First-principles data

At the HSE06 level, N interstitial near the amorphous SiO$_{2}$/amorphous InGaZnO$_{4}$ interface (1.8 Å into the amorphous InGaZnO4 from interface 2, bonded to 1 Ga + 2 O at charge +3, bonded to 1 In + 1 O + 1 Si + 1 Zn at charge -1) (remark: one site in one model; not converged with the cell's size; this method missed its lab check; includes rebonding) shows a vertical level above valence band of amorphous InGaZnO4 (charge +3 to +2) of 2.97 eV, a relaxation energy after the vertical transition (charge +3 to +2) of 1.78 eV, a vertical level above valence band of amorphous InGaZnO4 (charge +2 to +3) of 0.24 eV, a relaxation energy after the vertical transition (charge +2 to +3) of 0.96 eV and a mass-weighted displacement ΔQ between the charge states (+3/+2) of 6.8 amu^½ Å.